First-principles data

When Rh(CH2CHCH2)3(g) + 9 O2(g) → Rh(s) + 9 CO2(g) + (15/2) H2(g) is calculated with rev-vdW-DF2 (remark: this method missed its lab check, putting depositions too far uphill), the E_elec(products) − E_elec(reactants) is -36.24 eV, the reaction free energy at 200 °C with each gas at 1 bar is -40.72 eV, the reaction free energy at 300 °C with each gas at 1 bar is -41.43 eV and the reaction free energy at 400 °C with each gas at 1 bar is -42.17 eV.
We ran optB88-vdW//rev-vdW-DF2 on deposition of solid Mo from gaseous Mo(CH2CHCH2)4 and N2H4 by Mo(CH2CHCH2)4 + 6 N2H4 → Mo + 12 HCN + 16 H2, with all other species gaseous (remark: this method missed its lab check, putting depositions too far uphill) and found that its E_elec(products) − E_elec(reactants) is 12.63 eV, its reaction free energy at 200 °C with each gas at 1 bar is -5.71 eV, its reaction free energy at 300 °C with each gas at 1 bar is -8.65 eV and its reaction free energy at 400 °C with each gas at 1 bar is -11.64 eV.
We ran rev-vdW-DF2 on the reaction Mo(PF3)6(gas) + 2 SiH3N(CH3)2(gas) ⟶ MoSi2(solid) + 2 HN(CH3)2(gas) + 6 PF3(gas) + 2 H2(gas) (remark: this method missed its lab check, putting depositions too far uphill) and found that its E_elec(products) − E_elec(reactants) is 1.78 eV, its reaction free energy at 200 °C with each gas at 1 bar is -3.52 eV, its reaction free energy at 300 °C with each gas at 1 bar is -4.54 eV and its reaction free energy at 400 °C with each gas at 1 bar is -5.55 eV.
We ran optB88-vdW//rev-vdW-DF2 on the reaction Ir(C2H4)2Cp(g) + 9/2 N2H4(g) → Ir(s) + 9 HCN(g) + 11 H2(g) (remark: this method missed its lab check, putting depositions too far uphill) and found that its E_elec(products) − E_elec(reactants) is 8.65 eV, its reaction free energy at 200 °C with each gas at 1 bar is -3.88 eV, its reaction free energy at 300 °C with each gas at 1 bar is -5.88 eV and its reaction free energy at 400 °C with each gas at 1 bar is -7.91 eV.
When the reaction ScCp2Cl(g) + 2 [AlCl3]2(g) + 7 H2(g) → Al3Sc(s) + AlCl(g) + 2 CpH(g) + 12 HCl(g) is calculated with RPBE//rev-vdW-DF2 (remark: this method missed its lab check, putting depositions too far uphill), the E_elec(products) − E_elec(reactants) is 15.82 eV, the reaction free energy at 200 °C with each gas at 1 bar is 12.08 eV, the reaction free energy at 300 °C with each gas at 1 bar is 11.30 eV and the reaction free energy at 400 °C with each gas at 1 bar is 10.54 eV.
When the reaction RuCl2(CO)3(g) + 3 N2O(g) → Ru(s) + 3 CO2(g) + Cl2(g) + 3 N2(g) is calculated with r2SCAN+rVV10//rev-vdW-DF2 (remark: this method missed its lab check, putting depositions too far uphill), the E_elec(products) − E_elec(reactants) is -6.58 eV, the reaction free energy at 200 °C with each gas at 1 bar is -8.43 eV, the reaction free energy at 300 °C with each gas at 1 bar is -8.79 eV and the reaction free energy at 400 °C with each gas at 1 bar is -9.15 eV.
When the reaction 1/2 [CoCl2]2(g) + 5/2 SiH3N(CH3)2(g) → CoSi2(s) + 1/2 SiCl4(g) + 5/2 HN(CH3)2(g) + 5/2 H2(g) is calculated with rev-vdW-DF2 (remark: this method missed its lab check, putting depositions too far uphill), the E_elec(products) − E_elec(reactants) is -3.42 eV, the reaction free energy at 200 °C with each gas at 1 bar is -4.37 eV, the reaction free energy at 300 °C with each gas at 1 bar is -4.58 eV and the reaction free energy at 400 °C with each gas at 1 bar is -4.79 eV.